[DFT-r2SCAN] ordered inverse spinel Zn2SnO4 [P4122], Co substituting for Sn (Co_Sn): net atomic charge of Co from Bader analysis, defect charge state +1 = 1.72 e, net atomic charge of Co from Bader analysis, defect charge state 0 = 1.67 e, net atomic charge of Co from Bader analysis, defect charge state -1 = 1.49 e
[DFT-r2SCAN] luzonite Ga3AlAs4 [P-43m], Co on Ga's site, an ordered alloy (remark: this charge state isn't settled): net atomic charge of Co from Bader analysis, defect charge state 0 = 0.49 e